DFT results

1. monoclinic AlAu₂Ag₆ (C2/m): r2SCAN real part of the dielectric constant at a wavelength of 633 nm -15, imaginary dielectric function ε2(633 nm) 9.2
2. tetragonal ZnPtIrV (P4mm): r2SCAN real part of the dielectric constant at a wavelength of 633 nm -4.3, imaginary dielectric function ε2(633 nm) 32
3. orthorhombic Ni₄La₃ (Cmcm): r2SCAN real part of the dielectric constant at a wavelength of 633 nm 0.98, imaginary dielectric function ε2(633 nm) 25
4. rhombohedral Ag₁₂Pd₅Sr₂ (R-3m): r2SCAN real part of the dielectric constant at a wavelength of 633 nm -7.4, imaginary dielectric function ε2(633 nm) 11
5. trigonal PtFe₂Sr₃O₉ (P-3m1): r²SCAN+U real part of the dielectric constant at a wavelength of 633 nm 5.0, imaginary dielectric function ε2(633 nm) 5.8
6. orthorhombic IrZr₄N₂ (Cmcm): r2SCAN real part of the dielectric constant at a wavelength of 633 nm -2.1, imaginary dielectric function ε2(633 nm) 16
7. cubic Pd₈Er₃Sb₄ (Fm-3m): r2SCAN real part of the dielectric constant at a wavelength of 633 nm 1.4, imaginary dielectric function ε2(633 nm) 12
8. trigonal Y₃P₂S (P-3m1): r2SCAN real part of the dielectric constant at a wavelength of 633 nm 6.3, imaginary dielectric function ε2(633 nm) 1.4
9. Y6GeBi2Te3 (C2/m): r²SCAN+rVV10 real part of the dielectric constant at a wavelength of 633 nm 9.5, imaginary dielectric function ε2(633 nm) 8.5
10. WFe2Ni2 (C2/m): r2SCAN real part of the dielectric constant at a wavelength of 633 nm 2.2, imaginary dielectric function ε2(633 nm) 30
11. cubic Al₅MgS₈ (F-43m): r2SCAN real part of the dielectric constant at a wavelength of 633 nm 2.9, imaginary dielectric function ε2(633 nm) 0.18
12. tetragonal Ga₄Ag₈Sr (I4/mmm): r2SCAN real part of the dielectric constant at a wavelength of 633 nm -18, imaginary dielectric function ε2(633 nm) 20
13. ScMgAgAl (F-43m): r2SCAN real part of the dielectric constant at a wavelength of 633 nm -2.8, imaginary dielectric function ε2(633 nm) 13
14. InCr4S8 (F-43m): r2SCAN real part of the dielectric constant at a wavelength of 633 nm 9.0, imaginary dielectric function ε2(633 nm) 4.2
15. hexagonal Ti₅Si₃O (P6₃/mcm): r2SCAN real part of the dielectric constant at a wavelength of 633 nm 3.1, imaginary dielectric function ε2(633 nm) 21
16. monoclinic Au₄Sr₃P₂ (C2/m): r2SCAN real part of the dielectric constant at a wavelength of 633 nm 13, imaginary dielectric function ε2(633 nm) 14
17. tetragonal ZnRhY₂ (P4/mmm): r2SCAN real part of the dielectric constant at a wavelength of 633 nm -3.1, imaginary dielectric function ε2(633 nm) 12
18. Sr5Pb3 (I4/mcm): r2SCAN real part of the dielectric constant at a wavelength of 633 nm 12, imaginary dielectric function ε2(633 nm) 26
19. cubic Al₃FeLa (Pm-3m): r2SCAN real part of the dielectric constant at a wavelength of 633 nm 9.5, imaginary dielectric function ε2(633 nm) 17
20. orthorhombic Zr₂YP₃ (Immm): r2SCAN real part of the dielectric constant at a wavelength of 633 nm 3.4, imaginary dielectric function ε2(633 nm) 7.0
21. Ca3Ga2Sn2 (Immm): r2SCAN real part of the dielectric constant at a wavelength of 633 nm 14, imaginary dielectric function ε2(633 nm) 16
22. Pd6CuAl5 (Immm): r2SCAN real part of the dielectric constant at a wavelength of 633 nm -7.9, imaginary dielectric function ε2(633 nm) 3.9
23. SrAgGa (Pnma): r2SCAN real part of the dielectric constant at a wavelength of 633 nm -1.3, imaginary dielectric function ε2(633 nm) 18
24. tetragonal Zn₃AgSr₂Ge₄ (P-4m2): r2SCAN real part of the dielectric constant at a wavelength of 633 nm 4.5, imaginary dielectric function ε2(633 nm) 14